Calculations on RbCl (110) grown on Si (110), fit 2 with r²SCAN+rVV10 yield a work of separation of 0.382 J/m², a shortest distance across of 2.26 Å and an interface dipole of -2.49 eV. With r²SCAN+rVV10, we obtain for MgCu2 (100) grown on TaMoN (001) a work of separation of 1.79 J/m², a shortest distance across of 2.02 Å and a contact potential of 1.63 eV.